DFT results

Q: What does r2SCAN+rVV10//rev-vdW-DF2 give for the reaction Zr(CH3O)(MeCp)2(CH2)* → Zr(CH3O)(MeCp)2* + CH2* on Si-terminated ZrSi2(021) (axes c < a < b) (remark: the same calculation in rev-vdW-DF2 missed its lab check)?
A: The ETS − EIS, with the adsorbed reactant as initial state is 0.71 eV.